PET-OMAD-S (machine-learned potential) gives Ta8Rh2GaSn (No. 89) a mean atomic volume of 17.2 Å3/atom.
WC gives CdHgTe2 (Pmn21) a mean atomic volume of 36.7 Å3/atom.
DFT-PBEsol gives InMnVF6 (No. 149) a mean atomic volume of 16.4 Å3/atom.
DFT-r2SCAN gives Tl2CdGeS4 (I-42m) a mean atomic volume of 25.2 Å3/atom.
DFT-r2SCAN gives PdBiTe (No. 198) a mean atomic volume of 25.3 Å3/atom.
DFT-PBEsol gives ZnIn8 (No. 139) a mean atomic volume of 24.1 Å3/atom.
DFT-r2SCAN gives Ga4AlAsSb4 (Cm) a mean atomic volume of 27.6 Å3/atom.
DFT-HSE06 gives Ga3Al2BAs6 (Cm) a mean atomic volume of 21.2 Å3/atom.
DFT-PBEsol gives CuCd2GaTeS3 (No. 8) a mean atomic volume of 23.4 Å3/atom.
SevenNet-0 (machine-learned potential) gives Ni2Au3CuSn6 (P-31m) a mean atomic volume of 20.6 Å3/atom.
DFT-r2SCAN predicts that ordered BaS0.5Te0.5 (No. 59) has a mean atomic volume of 38.5 Å3/atom.
PET-OMat-S (machine-learned potential) predicts that Ru4NiAl3Ge2 (No. 12) has a mean atomic volume of 13.4 Å3/atom.